Simulation summary

Compound & Case & Functional & Remark & Result \\
\hline
gaseous ReO2Cl & name: chlorodioxorhenium & G0W0@ωB97X-D3(BJ)//ωB97X-D3(BJ) & not checked against measurements & binding energy of occupied level 1, counted from the highest, with levels of like energy grouped 9.7 eV; binding energy of occupied level 2, counted from the highest, with levels of like energy grouped 12.6 eV; binding energy of occupied level 3, counted from the highest, with levels of like energy grouped 13.2 eV; binding energy of occupied level 4, counted from the highest, with levels of like energy grouped 13.3 eV; binding energy of occupied level 5, counted from the highest, with levels of like energy grouped 14.3 eV; binding energy of occupied level 6, counted from the highest, with levels of like energy grouped 14.7 eV \\
clean rutile TiO$_2$ (110) surface & ordered monolayer of the carboxylic acid C19H38O2 (R-COOH → RCOO* + H*, R = octadecyl, H* on a surface anion), coverage 5.23 molecules nm⁻², 2 per surface cell & rev-vdW-DF2 & this kind of calculation missed its lab check; sensitive to the slab's thickness; such tilts were far too large; not every molecule is bonded to the surface; protons moved, so the layer isn't quite the equation's product & average angle between the molecular tails and the surface normal 26 deg \\
a shorted capacitor of polar (Pca21) Hf0.5Zr0.5O2 (001) on Ti-ended TiN(111) and under Au(111) & 8 cation planes thick, ordered alloy, rock-salt TiN and fcc Au strained to fit the film, abrupt single-domain model, polarization counted from cubic fluorite, polarized toward the top interface & PBEsol on r2SCAN+rVV10 geometries & the same calculation in HSE06 missed its lab check; an electrode reconstructed & electron barrier Φ$_e$ at the interface with negative bound polarization charge 1.07 eV; Φ$_n$ (P pointing toward the interface) 3.13 eV; hole barrier height for polarization directed away from the interface 3.06 eV; p-type SBH (polarization into the interface) 1.00 eV \\
trimethylindium adsorbed on clean GaSb(110) & coverage 0.63 per nm², reacted: split into InC2H6 (on Sb) and CH3 (on Ga), 1 In-C bond opened & r2SCAN+rVV10 & this method missed its lab check & energy of reactive adsorption from the gas phase, negative for exothermic adsorption -1.68 eV \\